DFT results

crystal, system, method, remark, thermochemical threshold Eth(0 K) [eV]
gas-phase dissociative electron attachment e⁻ + TiCl3(OPh) → TiCl2(OPh) + Cl⁻, -, B2GP-PLYP-D3(BJ)//ωB97X-D3(BJ), not checked against measurements, 0.62
dissociative attachment process e + TaH2F → H + TaHF⁻ in the gas phase, -, B2GP-PLYP-D3(BJ)//ωB97X-D3(BJ), not checked against measurements; spin-contaminated, 2.21
gas-phase dissociative ionization e⁻ + HfF4(thf) → HfF4⁺ + THF + 2 e⁻, thf: tetrahydrofuran, PBE0-D3(BJ)//ωB97X-D3(BJ), not checked against measurements, 14.83
"process e⁻ + Zr(SiCl3)Cl3 → ZrCl3⁻ + SiCl3 (DEA, gas phase)", -, r2SCAN-D4//ωB97X-D3(BJ), not checked against measurements; a ground state's spin is unsure, 1.03
the gas-phase dissociative ionization e⁻ + IrI → Ir + I⁺ + 2 e⁻, -, B2GP-PLYP-D3(BJ)//ωB97X-D3(BJ), "not checked against measurements; includes a large, rough spin-orbit shift", 12.88
the gas-phase ion-pair formation e⁻ + SiMe3(NCO) → SiMe3⁺ + NCO⁻ + e⁻, -, CCSD(T)//ωB97X-D3(BJ), not checked against measurements, 8.07
loss of F⁻ from IrF2(OH) on gas-phase electron attachment to leave neutral IrF(OH), -, CCSD(T)//ωB97X-D3(BJ), not checked against measurements, 0.04
gas-phase dissociative ionization e⁻ + AsH(NMe2) → As(NMe2) + H⁺ + 2 e⁻, -, PBE0-D3(BJ)//ωB97X-D3(BJ), not checked against measurements; a ground state's spin is unsure, 16.49
gas-phase dissociative ionization e⁻ + AlMe2(NHtBu) → AlMe2 + NHtBu⁺ (rearranged) + 2 e⁻, -, PBE0-D3(BJ)//ωB97X-D3(BJ), not checked against measurements, 9.10
the gas-phase ion-pair formation e⁻ + iPrOH → iPr⁺ + OH⁻ + e⁻, parent molecule: isopropanol, PBE0-D3(BJ)//ωB97X-D3(BJ), not checked against measurements, 9.64
gas-phase dissociative electron attachment e⁻ + SiH2(vinyl) → SiH(vinyl)⁻ + H, -, B2GP-PLYP-D3(BJ)//ωB97X-D3(BJ), not checked against measurements, 1.88
gas-phase dissociative ionization e⁻ + AlH2Ph → AlH2 + Ph⁺ + 2 e⁻, -, ωB97M-V//ωB97X-D3(BJ), not checked against measurements, 12.14
the gas-phase dissociative ionization e⁻ + Si(CF3)2 → Si(CF3) + CF3⁺ + 2 e⁻, -, PBE0-D3(BJ)//ωB97X-D3(BJ), not checked against measurements, 11.85
the gas-phase dissociative electron attachment e⁻ + As(SiH3) → As⁻ + SiH3, -, CCSD(T)//ωB97X-D3(BJ), not checked against measurements, 1.59
gas-phase ion-pair formation e⁻ + SiCl3(OiPr) → SiCl3⁻ + OiPr⁺ (rearranged) + e⁻, -, B2GP-PLYP-D3(BJ)//ωB97X-D3(BJ), not checked against measurements, 7.88
electron-impact fragmentation of CoBr(CO)3 gas into the cation Co(CO)3⁺ and the atomic anion Br⁻, -, ωB97M-V//ωB97X-D3(BJ), not checked against measurements; a ground state's spin is unsure, 6.67
gas-phase dissociative ionization e⁻ + W(CO)5(CNMe) → W(CO)4(CNMe) + CO⁺ + 2 e⁻, CNMe: methyl isocyanide, PBE0-D3(BJ)//ωB97X-D3(BJ), not checked against measurements, 16.03
"process e⁻ + Rh(SiH3)(CO)2 → Rh(SiH3)(CO)⁻ + CO (DEA, gas phase)", -, r2SCAN-D4//ωB97X-D3(BJ), not checked against measurements, 0.44
gas-phase dissociative ionization e⁻ + SbH2(NEtMe) → SbH(NEtMe)⁺ + H + 2 e⁻, -, PBE0-D3(BJ)//ωB97X-D3(BJ), not checked against measurements, 9.18
gas-phase electron-impact dissociative ionization Pt(PF3) + e⁻ → Pt⁺ + PF3 + 2e⁻, -, ωB97M-V//ωB97X-D3(BJ), "not checked against measurements; unsure, as CCSD(T) disagrees; includes a large, rough spin-orbit shift", 11.28
gas-phase EI fragmentation pathway RuO2Cl2 + e⁻ → RuOCl2 + O⁺ + 2e⁻, -, PBE0-D3(BJ)//ωB97X-D3(BJ), not checked against measurements; a ground state's spin is unsure, 17.43
the gas-phase dissociative electron attachment e⁻ + CBr2I → CBr2⁻ + I, -, ωB97M-V//ωB97X-D3(BJ), not checked against measurements, -0.24
dissociative attachment process e + PO2Br → Br + PO2⁻ in the gas phase, -, ωB97M-V//ωB97X-D3(BJ), not checked against measurements, -0.66
gas-phase ion-pair formation e⁻ + MoO2(NMe2) → MoO2⁻ + NMe2⁺ + e⁻, -, CCSD(T)//ωB97X-D3(BJ), "not checked against measurements; some of this molecule's thresholds have a large triples correction; a ground state's spin is unsure; the ion is taken intact, though it has a lower isomer", 10.90
gas-phase ion-pair formation e⁻ + SiH2(OMe)2 → SiH(OMe)2⁺ + H⁻ + e⁻, -, r2SCAN-D4//ωB97X-D3(BJ), not checked against measurements, 9.63
gas-phase dissociative ionization e⁻ + AlMeCl2 → AlCl2 + CH3⁺ + 2 e⁻, -, CCSD(T)//ωB97X-D3(BJ), not checked against measurements, 13.39
the gas-phase dissociative electron attachment e⁻ + Mo(CO)2(PF3) → Mo(CO)2 + PF3⁻, -, PBE0-D3(BJ)//ωB97X-D3(BJ), not checked against measurements; a ground state's spin is unsure, 2.70
neutral loss of SiCl3 on electron ionization of gaseous Ga(SiCl3)Cl2 (products: GaCl2⁺ + SiCl3 + 2 e⁻), -, r2SCAN-D4//ωB97X-D3(BJ), not checked against measurements, 10.92
the gas-phase dissociative ionization e⁻ + IrOCl3 → IrOCl2⁺ + Cl + 2 e⁻, -, PBE0-D3(BJ)//ωB97X-D3(BJ), not checked against measurements, 11.77
gas-phase dissociative electron attachment e⁻ + SnHEt → SnH⁻ + C2H5, -, CCSD(T)//ωB97X-D3(BJ), not checked against measurements, 0.96
the gas-phase dissociative electron attachment e⁻ + ReBr5 → ReBr4⁻ + Br, -, PBE0-D3(BJ)//ωB97X-D3(BJ), not checked against measurements, -1.30
loss of F⁻ from BF3 on gas-phase electron attachment to leave neutral BF2, -, PBE0-D3(BJ)//ωB97X-D3(BJ), not checked against measurements, 3.89